Simulation summary

Te-substituted Pca2₁ HfO2, 6.25% of cation sites (fully relaxed, one Hf30Te2O64 special quasirandom structure (SQS), single-domain, x_1 along the long axis and x_3 along P, with P referenced to fluorite) was studied in r2SCAN+rVV10 (remark: not checked against measurements), where its d33 piezoelectric coefficient equals -1.2 pm/V, its d31 piezoelectric coefficient equals -3.1 pm/V, its d32 piezoelectric coefficient equals -1.5 pm/V, its d15 piezoelectric coefficient equals -2.6 pm/V, its d24 piezoelectric coefficient equals 6.4 pm/V and its d33,f (clamped film, along c) equals -2.69 pm/V. Within r²SCAN, an O atom (bonded to 2 In, 1 Ga and 1 Zn; 3.83 Å from the defect) at interstitial H (charge -1; as a hydroxyl; nearest metals In at 2.6 Å, In at 2.6 Å, Ga at 2.6 Å, In at 3.0 Å and In at 3.1 Å) in amorphous In-Ga-Zn oxide (In:Ga:Zn = 2:1:1) (remark: such values missed their lab check; a learned potential made the glass; it may ionize in a larger cell; metals trap two of the electrons, and in HSE06 such forms are almost never as stable as charge +1; includes a lasting rearrangement of the glass; the sign means little, as η is near 1) is found to have a NQCC C_Q for ¹⁷O of 4.33 MHz and a quadrupole asymmetry parameter η of 0.95.